Computed values

According to DFT (r2SCAN), BaAl2AuZn (I4mm) has a phonon contribution to the basal-plane electrical resistivity at 300 K of 36.83 μΩ-cm, a phonon-limited resistivity along the c axis at 300 K of 58.20 μΩ-cm, an electron-phonon coupling parameter of 0.903 and an electron mean free path λ (300 K) of 4.015 nm.